Computed values

lead titanium oxide (PbTi2O6) (#60) by DD-r²SCANH with spin-orbit coupling -> theoretical Eg 3.50 eV
stannite-type Cu2FeGeSe4, (110) surface by r2SCAN (remark: may be polar) -> surface energy per unit area 0.50 J/m2
Zr9O2N4 (C2/m), (001) surface by PBEsol -> surface energy per unit area 2.00 J/m2
barium gallium arsenide (BaGa2As2) (#14) by HSE06 with spin-orbit coupling where it matters, at 300 K -> hole density-of-states effective mass (HSE06) 1.50 m_e
erbium molybdenum fluoride (ErMoF6) (#149) by r²SCAN+U (remark: 4f moments left out; the magnetic order is undecided) -> total magnetic moment per atom 0.38 μB/atom
CsK2Sc(PO4)2 (P-3m1) by r²SCAN+rVV10 -> crystal density 3.65 g/cc, formation energy with respect to competing phases -16 meV per atom, cohesion energy 5.45 eV/atom
ScMnPt2 intermetallic (#123) by r2SCAN -> formation enthalpy -1.05 eV/atom
ordered Cd0.2Zn0.8Te (#82) by the study of doping limits (r²SCAN, against HSE06's band edges) -> Fermi-level limit for hole doping, measured upward from the top of the valence band -0.48 eV, n-type doping limit below the conduction band minimum 0.18 eV